Computed values

r2SCAN+rVV10 gives the reaction H2 → H* + H* (with one H going to the surface's N) on bare cubic TaN(100), distorted (1.54 nm² of surface per supercell) (remark: not checked against measurements; a structure isn't fully relaxed; the ideal slab's distortion is peculiar to this cell) an energy of the adsorbed products relative to the separated reactants of -0.54 eV.

optB88-vdW//rev-vdW-DF2 gives the reaction Al(Cp)* → Al* + (Cp)* on Al/Ir-terminated IrAl(110) (remark: this method puts whole depositions too far uphill) a ΔE of reaction with adsorbates at infinite separation of 0.60 eV.

optB88-vdW//rev-vdW-DF2 predicts that the NH$_2$NH* fragmentation step giving NH$_2$* + NH* on an Ru(10$\bar{1}$5) slab (remark: not checked against measurements) has a ΔE of reaction with adsorbates at infinite separation of -1.92 eV.

rev-vdW-DF2//r2SCAN+rVV10 predicts that the reaction C4H10O3P* → C4H10O2P* + O* at a full inhibitor layer of butylphosphonic acid (bound by BuPO3H2 → PC4H10O3* + H*; 3.8 per nm²) on bare C54 TiSi$_2$(001) surface (1.57 nm² of surface per supercell) (remark: r2SCAN+rVV10 missed its lab check on layers' densities and losses; the products may lie far above their lowest places; the slab has a lower form) has a heat of reaction at the DFT energy level (ΔE), to adsorbed products of 0.26 eV.

optB88-vdW//rev-vdW-DF2 predicts that C$_2$H$_5$(a) → CH$_3$CH(a) + H(a) on the Al-terminated (100) face of RuAl (remark: not checked against measurements) has a ΔE of reaction with adsorbates at infinite separation of 0.76 eV.

optB88-vdW//rev-vdW-DF2 gives the I-transfer step from adsorbed AlHI to the Cu(111) surface, AlHI* → AlH* + I* (remark: this method puts whole depositions too far uphill; an adsorbate has partly split) a ΔE of reaction with adsorbates at infinite separation of -0.03 eV.

HSE06-D3(BJ)//r2SCAN+rVV10 with a CCSD(T) cluster correction predicts that the reaction Si2H5* + H* → SiH2* + SiH4(g) (elimination from an adsorbed fragment; the group's SiH3 leaves with the other site's H) at two neighbouring atoms of a step's edge (Si-Si2H5 and Si-H) on Si(001)-(2×1) with SB steps lacking rebonded edge atoms and H passivation away from the reaction site (slab model with a 4.73 nm² lateral cell) (remark: not checked against measurements) has a reaction energy with products at infinite separation of 1.22 eV and a surface reaction energy excluding product desorption of 2.52 eV.

r2SCAN+rVV10//rev-vdW-DF2 gives the MoO(C$_2$H$_5$)Cl$_3$ + H → MoOCl$_3$ + C$_2$H$_6$ reaction with all species adsorbed on Mo(110) (remark: this method puts whole depositions too far uphill) a ΔE of reaction with adsorbates at infinite separation of -0.47 eV.

r2SCAN+rVV10//rev-vdW-DF2 gives the H-transfer step from adsorbed CHOH to the Co(0001) surface, CHOH* → COH* + H* (remark: not checked against measurements) a ΔE of reaction with adsorbates at infinite separation of -0.62 eV.

ωB97M-V//r2SCAN+rVV10 predicts that the reaction O-H* + SiH3Cl → O-SiH3* + HCl on a-SiO$_2$ (4.1 OH/nm²) (1.45 nm² of surface per supercell) (remark: not checked against measurements; one patch of a glass that a learned potential made; the reference surface relaxed to a lower form; the slab has a lower form) has an energy of the adsorbed products relative to the separated reactants of -0.49 eV, an overall reaction energy, separated reactants to separated products of -0.13 eV and an energy cost of desorbing the volatile by-product of 0.35 eV.

r2SCAN+rVV10//rev-vdW-DF2 predicts that the surface reaction SiN_ad → N_ad + Si_ad on the Ni termination of δ-Ni$_2$Si(100) (unit cell with b < a < c) (remark: not checked against measurements; the surface itself rearranges) has a ΔE of reaction with adsorbates at infinite separation of 0.45 eV.

r2SCAN+rVV10 gives the reaction Si-O + HCl → Si-Cl + H-O of one molecule with one Si-O bond in hydrogen-free silicon oxycarbide glass with 9 atomic percent carbon (simulated as Si$_{42}$C$_{10}$O$_{64}$) (single site chosen for low product energy, bond length: 1.68 Å, attacked Si coordination: 3 O + 1 C, leaving O coordination: 2 Si, bond angle at that O: 125°) (remark: this method missed its lab check on reaction energies; the glass is a bond-switching model) a Δ$_r$E relative to the infinitely separated molecule and glass, negative if exoergic of -1.05 eV.

r2SCAN+rVV10//rev-vdW-DF2 gives the reaction MoF* + H* → Mo* + HF* on Si-terminated Mo$_5$Si$_3$(110) (remark: this method puts whole depositions too far uphill) a ΔE of reaction with adsorbates at infinite separation of 2.49 eV.

rev-vdW-DF2 predicts that the reaction Rh(cod)* + O* → Rh(cyclo[CCH2CH2CHCHCH2CH2CH])* + OH* on Rh(211) (cod: 1,5-cyclooctadiene) (remark: this method puts whole depositions too far uphill) has a ΔE of reaction with adsorbates at infinite separation of -0.34 eV.

ωB97M-V//r2SCAN+rVV10 gives the etch step *Sr + *OH + HCl(g) → *Sr-Cl + H2O(g) (HCl turning OH into H2O, with its Cl going to Sr) on hydroxylated tetragonal SrTiO3(001), SrO-ended, with 3.3 OH that bridge two Sr and 3.3 lattice OH per nm² (periodic surface cell, 1.21 nm² in area) (remark: not checked against measurements; the surface is metastable, as it has a lower form) an overall reaction energy, separated reactants to separated products of -0.57 eV, a minimum ΔE$_{rxn}$ over the sites sampled (separated reactants → separated products) of -1.15 eV and an energy change from the separated reactants to the products as adsorbed, desorption not included of -1.75 eV.

rev-vdW-DF2 predicts that the bond scission step SiCl$_2$OCH(CH$_2$N(CH$_3$)$_2$)(CH$_3$)* → SiClOCH(CH$_2$N(CH$_3$)$_2$)(CH$_3$)* + Cl* on the Si termination of NiSi$_2$(111) (remark: not checked against measurements) has a ΔE of reaction with adsorbates at infinite separation of 0.26 eV.

r2SCAN+rVV10//rev-vdW-DF2 gives the reaction SiCl2* → SiCl* + Cl* on Ru/Si-terminated CsCl-type RuSi(110) (remark: not checked against measurements) a ΔE of reaction with adsorbates at infinite separation of 0.42 eV.

optB88-vdW//rev-vdW-DF2 predicts that bond cleavage in CH$_3$CHCH$_2$* yielding CH$_3$CHCH* and H* on the Mo/N-terminated (001) facet of β-phase Mo$_2$N (remark: not checked against measurements) has a ΔE of reaction with adsorbates at infinite separation of -0.05 eV.

RPBE//rev-vdW-DF2 predicts that the reaction Al(N(CH3)2)* → Al* + N(CH3)2* on Al-terminated γ-TiAl(110) (remark: this method puts whole depositions too far uphill) has a ΔE of reaction with adsorbates at infinite separation of 0.53 eV.

optB88-vdW//rev-vdW-DF2 predicts that the reaction BO* → B* + O* on Al/Co-terminated CoAl(110) (remark: not checked against measurements) has a ΔE of reaction with adsorbates at infinite separation of 0.62 eV.

optB88-vdW//rev-vdW-DF2 gives the reaction CH2NH* → CHNH* + H* on Si-terminated TaSi2(10-12) (remark: not checked against measurements; the surface itself rearranges) a ΔE of reaction with adsorbates at infinite separation of 0.22 eV.

rev-vdW-DF2 gives the reaction Pt(cyclo[C(CH2)CHCHCHCH])* → Pt* + cyclo[C(CH2)CHCHCHCH]* on Si-terminated PtSi(011) (axes b < a < c) (remark: this method puts whole depositions too far uphill) a ΔE of reaction with adsorbates at infinite separation of 0.49 eV.

optB88-vdW//r2SCAN+rVV10 gives the reaction [C6H4N3]* + HfCl4 → Cl* + [C6H4N3]HfCl3 at a full inhibitor layer of benzotriazole (bound by benzotriazole + NH2* → C6H4N3* + NH3; 3.4 per nm²), less one molecule per cell, on amorphous Si3N4 with 4.3 NH2 and 4.3 NH per nm² (1.16 nm² cell) (remark: not checked against measurements; its edge-sharing tetrahedra may be unusually reactive; one patch of a glass that a learned potential made; the slab has a lower form) an energy of the adsorbed products relative to the separated reactants of -1.03 eV and an overall reaction energy, separated reactants to separated products of 0.37 eV.

rev-vdW-DF2 predicts that the reaction cyclo[CH(SiCl3)CHCHCHCH]* → cyclo[CH(SiCl2)CHCHCHCH]* + Cl* on Ni/Si-terminated NiSi(010) (axes b < a < c) (remark: not checked against measurements) has a ΔE of reaction with adsorbates at infinite separation of -0.99 eV.